We ran rev-vdW-DF2 on Co(0001) with adsorbed HCOOH and found that its closest O(ads)–Co(surf) contact is 2.05 Å, its maximum O–C bond distance in the adsorbate is 1.31 Å, its C–H bond length in the adsorbate is 1.10 Å and its O–H bond length in the adsorbate is 1.02 Å.